Simulation summary

VAu₆Cu (Pmmm), neutral vanadium-on-Cu antisite, pure-element reservoirs, 32-atom supercell by HSE06 (remark: doubtful: it includes the strain energy of another functional's geometry) -> formation energy -0.30 eV
Ba₃Fe₂BiO₉ (P3̄m1), neutral Fe monovacancy, pure-element reservoirs, 30-atom supercell by r²SCAN -> formation energy 6.04 eV
Rb₄NiO₄ (C2/m), neutral Rb monovacancy (6-fold site), pure-element reservoirs, 36-atom supercell by MS1 (remark: doubtful: it includes the strain energy of another functional's geometry) -> formation energy 2.19 eV
Hf3Ge (P1), neutral Hf vacancy (next to 3 Ge and 10 Hf), 32-atom cell, Hf-rich by PBEsol -> formation energy 3.07 eV